Calculated properties

formula & theory & remark & ΔE_diss(0 K) [eV] \\
\hline
I loss from SnBrI₂⁺ to give SnBrI⁺ in the gas phase & ωB97M-V//ωB97X-D3(BJ) & not checked against measurements & 2.03 \\